Calculated properties

HSE06 on r2SCAN+rVV10 geometries gives t-HfO₂:In (P42/nmc) with 6.25% In on the cation sublattice and 1.56% charge-compensating V_O on the O sublattice (film constrained in plane to the (111) net of the polar phase, biaxially strained by +2%, own lowest-energy orientation, alloy modeled by one Hf₃₀In₂O₆₃ SQS) (remark: not checked against measurements; the tetragonal cell is distorted, and is tetragonal only on average) a highest filled level relative to the polar Pca21 film's (aligned at the anions) of -0.01 eV and a lowest empty level relative to the polar Pca21 film's (aligned at the anions) of 0.23 eV. PBEsol predicts that the band of the Si-O stretch of OH bonded to Si (mixed with the motion of the slab's own bonds; the lower in wavenumber of 2 such; 3 modes per cell) on amorphous SiO₂ with 4.1 OH/nm² (slab model with a cell area of 1.5 nm²) (remark: one small patch, and a learned potential made the glass) has a mean length of the stretching bonds of 1.637 Å. r2SCAN+rVV10 gives the etch step (*NH)(*O)SiF2 + HF(g) + H2O(g) → (*NH)SiF3 + *OH + H2O(g) (HF breaking the Si-O back bond, with H2O as the proton's relay; once the site has reacted with 1 HF) on amorphous Si₂N₂O with NH₂, OH and NH surface densities of 1.7, 3.4 and 3.4 nm⁻², respectively (at the Si whose 1.62 Å bond ruptures, initially bound to F at 1.58 and 1.60 Å, O at 1.62 Å and N at 1.68 Å, lateral cell area 1.18 nm²) (remark: not checked against measurements; one patch of a glass that a learned potential made; one site of one small amorphous model; the surface is metastable, as it has a lower form) a co-adsorption energy of both molecules before reaction (negative if bound) of -1.71 eV and a reaction energy (from the separated reactants to the separated products, at the best site found) of -0.74 eV. ωB97M-V//ωB97X-D3(BJ) predicts that the formation of Mo(CH₂CHCHCH₂)₂(SiH₂Cl)Cl from Mo(CH₂CHCHCH₂)₂ and SiH₂Cl₂ by gas-phase oxidative addition (remark: this method missed its lab check on activation energies; a lower saddle may exist) has an activation enthalpy at 298 K (from separated reactants, triplet path) of -10.0 kJ/mol. PBEsol ΔSCF on r2SCAN+rVV10 geometries predicts that a C atom (in a molecule with no bond to the surface; bonded to 3 H and Si; one of 3 alike) of intact adsorbed SiMe3(NMe2) on amorphous Si3N4 with 4.3 NH2 and 4.3 NH per nm² (coverage 0.86 per nm²) (remark: not checked against measurements; one small patch, and a learned potential made the glass; the surface is metastable, as it has a lower form) has a core-level C 1s binding-energy shift (relative to C bonded to 3 H and Si in gaseous SiMe3(NMe2)) of -0.82 eV. r2SCAN gives hafnium incorporated on the lanthanum sublattice complexed with nitrogen incorporated on the oxygen sublattice (HfLa–NO) in A-type lanthanum sesquioxide (lowest-energy structure taken separately for each charge) (remark: not checked against measurements) a relaxation volume (charge 0) of -2.9 Å³, a slope of the formation energy with tensile biaxial strain in the (001) plane (charge 0) of 89 meV/% and a slope of the formation energy with tensile strain under uniaxial stress along [100] (charge 0) of 17 meV/%. r2SCAN+rVV10 on r2SCAN geometries predicts that (100) cleavage with Nb replacing Mo atoms at the fracture plane in Mo (molybdenum) (Im3̄m) (Nb coverage 2.52 atoms nm⁻² or 1 per 4 primitive 1×1 cells, no net cell charge, cleavage through a 1.58 Å interlayer gap) (remark: not checked against measurements; may be of another magnetic state; r2SCAN probably overstates the clean faces' magnetism) has a relaxed work of separation (both faces together) of 7.43 J/m². HSE06 gives an O vacancy with added N near the interface of Al2O3 on In0.5Ga0.5As(110) (0.3 Å into the amorphous Al2O3 from interface 1, the upper (110) face of In0.5Ga0.5As against Al2O3) (remark: one site in one model; shallow levels aren't counted; includes a wider rearrangement of the stack) a stable charge across the gap of In0.5Ga0.5As of 0.00 e. r2SCAN gives an O atom (bonded to 2 Ga and 1 Zn; 3.24 Å from the defect) at an O vacancy holding one H (charge +1; as H on metal; the missing O was bonded to 2 In and 1 Ga; nearest metals Ga at 1.9 Å, In at 1.9 Å, In at 2.5 Å, Ga at 2.9 Å and Zn at 3.0 Å) in amorphous mixed oxide of indium, gallium and zinc in the atomic proportions 2:3:1 (remark: not checked against measurements; a learned potential made the glass; without the cell's charged background, about 0.2 eV higher per unit of positive charge; with the core hole its sign may differ) an initial-state O 1s binding-energy shift (relative to its element's mean in the defect-free film) of 0.14 eV and an initial-state O 1s binding-energy shift (relative to the same atom without the defect) of 0.10 eV. r2SCAN gives an O atom (neighbours Ga at 1.79 Å (which has 4 O), Ga at 1.89 Å (5 O), In at 2.13 Å (6 O); 3.44 Å from the defect) at an O vacancy holding two H (charge 0; as two H on metals; the missing O was bonded to 1 In, 2 Ga and 1 Zn; nearest metals Ga at 1.7 Å, Zn at 1.8 Å, In at 2.2 Å, Ga at 3.1 Å and In at 3.7 Å) in amorphous mixed oxide of indium, gallium and zinc in the atomic proportions 2:1:1 (remark: such values missed their lab check; a learned potential made the glass) a quadrupole coupling C_Q of ¹⁷O of 4.50 MHz and a field-gradient asymmetry η of 0.38. r2SCAN+rVV10 gives B_1 on Pt(111) (remark: the program warned about an electronic state) a distance to the nearest Pt atom (at the easiest hop's saddle) of 1.90 Å, a height above the clean surface's outermost atom (at the easiest hop's saddle) of 1.04 Å, a Bader charge (at the easiest hop's saddle) of 0.95 e and a magnitude of its Hirshfeld spin moment (at the easiest hop's saddle) of 0.00 μB. r2SCAN on r2SCAN+rVV10 geometries gives a surface Co atom (bonded to 9 Co, and to Cl of the adsorbate; 0.1 Å above the adsorbate-free surface's top heavy atom; one of 2 alike) beside the adsorbed product of the step BCl3 → BCl2* + Cl* on adsorbate-free Co(0001) (adsorbate coverage of 1.19 per nm²) (remark: the product may have lower forms) a Bader charge of Co (ground state) of 0.11 e, a Bader charge of Co (with the core hole, counting its charge) of -0.01 e, a local spin moment of Co (ground state) of 1.84 μB and a local spin moment of Co (with the core hole) of 0.52 μB. r2SCAN+rVV10 gives an individual Mo atom on an uncovered GaAs(110) substrate (remark: this method missed its lab check on barriers; the search for paths was incomplete; the adatom is metastable, as it's lower once it enters or rearranges the surface; it may sink or react before it hops; it lies within the top layers, so is no ordinary adatom; the saddle lies beneath the surface; assumes that the spin changes freely along the path; functionals disagree on its spin) a hopping diffusion barrier in the second easiest direction of 1.258 eV. rev-vdW-DF2 gives a 4-layer GaS stack with AbbA BaaB AccA CaaC stacking (stacking written from the bottom layer up, anion sites capitalized) (remark: not checked against measurements) a valence band maximum relative to the vacuum above of -5.935 eV and a conduction band minimum relative to the vacuum above of -4.179 eV. DD-r2SCAN gives N on O's site next to Y on Hf's site in HfSiO4 (I41/amd) (in its lowest form at each charge) (remark: the pair may not be bound; not checked against measurements) a relaxation volume (charge -2, Fermi level at the valence band top) of 12.8 Å³, a relaxation volume (charge -2, Fermi level at the conduction band bottom) of 5.0 Å³, a slope of the formation energy with tensile biaxial strain in the (001) plane (charge -2, Fermi level at the valence band top) of -236 meV/%, a slope of the formation energy with tensile strain under uniaxial stress along [100] (charge -2, Fermi level at the valence band top, minimum over orientations) of -117 meV/% and a slope of the formation energy with tensile strain under uniaxial stress along [100] (charge -2, Fermi level at the valence band top, maximum over orientations) of -106 meV/%. HSE06 predicts that an O vacancy with added N near the interface of amorphous Al2O3 on amorphous InGaZn4O7 (6.4 Å into the amorphous InGaZn4O7 from interface 1) (remark: one site in one model; the passivant doesn't stay bonded at the defect; a nearby site is lower; a lower state of another sort isn't counted; includes a wider rearrangement of the stack; this method missed its lab check) has a transition level above valence band of amorphous InGaZn4O7 (+5/+3) of 1.40 eV and a transition level above valence band of amorphous InGaZn4O7 (+5/+2) of 1.34 eV.